Si-doped t-ZrO2 (P42/nmc, 6.25% Si on cation sites), in-plane lattice fixed to the polar phase's (111) plane at +2% biaxial strain, most stable orientation of this phase, one Zr30Si2O64 special quasirandom structure
functional: HSE06 on r²SCAN+rVV10 geometries
remark: the same calculation in r2SCAN+rVV10 missed its lab check; the tetragonal cell is distorted, and is tetragonal only on average
excess energy over the monoclinic thin film: -50.3 meV per formula unit

Hf0.5Zr0.5O2 (polar orthorhombic Pca2₁) doped with Al on 6.25% of the cation sublattice and charge-balanced by vacancies on 1.56% of O sites, in-plane lattice fixed to the polar phase's (001) plane at +3% biaxial strain, most stable orientation of this phase, one Hf15Zr15Al2O63 special quasirandom structure
functional: r²SCAN+rVV10
remark: not checked against measurements
excess energy over the monoclinic thin film: 67.3 meV per formula unit

polar orthorhombic (Pca21) Hf0.5Zr0.5O2 with Si on 6.25% of the cation sites, clamped to the polar phase's (001) plane at 0% biaxial strain, in its own lowest orientation, one quasi-random Hf15Zr15Si2O64 cell
functional: DFT (LDA)
remark: not checked against measurements; the monoclinic phase is strongly distorted
excess energy over the monoclinic thin film: 17.6 meV per formula unit

antipolar o-Hf0.5Zr0.5O2 (Pbca) with Ge substituted at 6.25% of the cation sites, in-plane lattice fixed to the polar phase's (111) plane at +3% biaxial strain, most stable orientation of this phase, one Hf15Zr15Ge2O64 special quasirandom structure
functional: HSE06 on r²SCAN+rVV10 geometries
remark: not checked against measurements
excess energy over the monoclinic thin film: 81.9 meV per formula unit